Compound; Case; Theory; Remark; Reaction energy for chemisorption from the gas, with reaction at the surface (negative = exothermic) [eV]
AlMe3 adsorbed on amorphous SiO2 with 4.1 OH per nm²; coverage 0.69 per nm², reacted: split into AlC2H6 (on O) and CH3 (on Si), 1 Al-C bond opened; HSE06-D3//r2SCAN+rVV10; "the same calculation in r2SCAN+rVV10 missed its lab check; one small patch, and a learned potential made the glass; counts from the monomer, though the vapour can be largely dimers; the surface is metastable, as it has a lower form; other products may be lower"; -2.35